| formula | space group | system | functional | result |
|---|---|---|---|---|
| galena (PbS) | Fm-3m | (110) surface plane, 10.6 Å film | PBE | nearest-neighbor distance averaged over all atoms 2.869 Å; slab thickness between the outermost nuclei 8.262 Å; minimum interatomic distance 2.830 Å |
| (110)-oriented NiCuSe2S2 surface | P2/m | 8.7 Å film | PBEsol | nearest-neighbor distance averaged over all atoms 2.266 Å; slab thickness between the outermost nuclei 7.165 Å; minimum interatomic distance 2.118 Å |
| (11-20)-oriented NbMoN2 surface | P-6m2 | 4.4 Å film | PBE | nearest-neighbor distance averaged over all atoms 2.020 Å; slab thickness between the outermost nuclei 2.938 Å; minimum interatomic distance 1.989 Å |
| (001)-oriented rocksalt YS surface | - | 5.5 Å film | r²SCAN | nearest-neighbor distance averaged over all atoms 2.759 Å; slab thickness between the outermost nuclei 3.219 Å; minimum interatomic distance 2.759 Å |
| (001)-oriented BaAg2TiSe4 surface | I222 | 4.2 Å film | PBEsol | nearest-neighbor distance averaged over all atoms 2.546 Å; slab thickness between the outermost nuclei 2.743 Å; minimum interatomic distance 2.425 Å |
| (010)-oriented Pb4SnS3Te2 surface | I4mm | 9.3 Å film | r²SCAN | nearest-neighbor distance averaged over all atoms 2.857 Å; slab thickness between the outermost nuclei 6.492 Å; minimum interatomic distance 2.699 Å |
| (11-20)-oriented TiWC surface | P3m1 | 4.5 Å film | PBEsol | nearest-neighbor distance averaged over all atoms 2.034 Å; slab thickness between the outermost nuclei 3.003 Å; minimum interatomic distance 2.009 Å |
| (001)-oriented FeB surface | Pnma | 5.9 Å film | PBEsol | nearest-neighbor distance averaged over all atoms 1.889 Å; slab thickness between the outermost nuclei 4.884 Å; minimum interatomic distance 1.678 Å |
| WMo4 | Fmmm | (010) surface, 4.4 Å film | PBEsol | nearest-neighbor distance averaged over all atoms 2.559 Å; slab thickness between the outermost nuclei 2.101 Å; minimum interatomic distance 2.510 Å |
| YAuSn | - | (10-10) film, about 8 Å thick, with Al for the outermost Sn | PBE | nearest-neighbor distance averaged over all atoms 2.756 Å; out-of-plane distance between the outermost atoms 7.172 Å; substituent–host nearest-neighbor distance in the film 2.485 Å |
| (11-20)-oriented NbWC surface | P3m1 | 7.7 Å film | PBEsol | nearest-neighbor distance averaged over all atoms 2.086 Å; slab thickness between the outermost nuclei 6.184 Å; minimum interatomic distance 2.018 Å |
| LiI | - | thin film exposing the (001) face, about 15 Å thick, with Ag for the outermost Li | PBEsol | nearest-neighbor distance averaged over all atoms 2.925 Å; out-of-plane distance between the outermost atoms 12.24 Å; substituent–host nearest-neighbor distance in the film 2.871 Å |
| MoSeTe | P21/m | sheet, 2 layers | PBE+D3(BJ) | nearest-neighbor distance averaged over all atoms 2.603 Å; out-of-plane distance between the outermost atoms 10.33 Å; mean interlayer distance 6.600 Å |
| ZrC | - | thin film exposing the (110) face, about 8 Å thick, with Hf for the outermost Zr | PBEsol | nearest-neighbor distance averaged over all atoms 2.244 Å; out-of-plane distance between the outermost atoms 6.468 Å; substituent–host nearest-neighbor distance in the film 2.172 Å |
| (11-20)-oriented 6R-CaSi2 surface | R-3m | 3.9 Å film | PBEsol | nearest-neighbor distance averaged over all atoms 2.499 Å; slab thickness between the outermost nuclei 2.114 Å; minimum interatomic distance 2.274 Å |
| (110)-oriented CsCl-type RuSi surface | Pm-3m | 6.2 Å film | PBEsol | nearest-neighbor distance averaged over all atoms 2.484 Å; slab thickness between the outermost nuclei 4.160 Å; minimum interatomic distance 2.445 Å |
| TaNbAsP | Imm2 | (010) surface, 6.8 Å film | PBEsol | nearest-neighbor distance averaged over all atoms 2.499 Å; slab thickness between the outermost nuclei 5.577 Å; minimum interatomic distance 2.466 Å |
| NiCdSn2 | P-3m1 | (10-10) surface, 7.3 Å film | PBEsol | nearest-neighbor distance averaged over all atoms 2.571 Å; slab thickness between the outermost nuclei 5.856 Å; minimum interatomic distance 2.513 Å |
| (11-20)-oriented Pb4C3Ge surface | P3m1 | 9.8 Å film | PBE | nearest-neighbor distance averaged over all atoms 2.325 Å; slab thickness between the outermost nuclei 9.574 Å; minimum interatomic distance 2.198 Å |
| KHg2 | - | thin film exposing the (110) face, about 9 Å thick, with Zn for the outermost Hg | PBEsol | nearest-neighbor distance averaged over all atoms 2.990 Å; out-of-plane distance between the outermost atoms 7.117 Å; substituent–host nearest-neighbor distance in the film 2.697 Å |
| (110)-oriented Ba2CaMoO6 surface | Fm-3m | 5.9 Å film | r²SCAN | nearest-neighbor distance averaged over all atoms 2.098 Å; slab thickness between the outermost nuclei 5.122 Å; minimum interatomic distance 1.781 Å |
| (11-20)-oriented CuZnSe2 surface | R3m | 5.8 Å film | PBEsol | nearest-neighbor distance averaged over all atoms 2.340 Å; slab thickness between the outermost nuclei 4.401 Å; minimum interatomic distance 2.303 Å |
| PtPdSi2 | P21/m | (010) surface, 7.1 Å film | PBEsol | nearest-neighbor distance averaged over all atoms 2.379 Å; slab thickness between the outermost nuclei 5.273 Å; minimum interatomic distance 2.339 Å |
| maslovite (PtBiTe) | - | (001) surface plane, 6.8 Å film | PBE | nearest-neighbor distance averaged over all atoms 2.710 Å; slab thickness between the outermost nuclei 5.363 Å; minimum interatomic distance 2.644 Å |